{"formula": "TaNbVC2", "sg": "R3m", "xc": "r2SCAN", "density of electronic states g(E) within roughly 0.2 eV on either side of the Fermi level [states/eV per atom]": 0.366}
{"formula": "Ti2TaPd3Ge3", "sg": "Amm2", "xc": "RPBE", "density of electronic states g(E) within roughly 0.2 eV on either side of the Fermi level [states/eV per atom]": 0.512}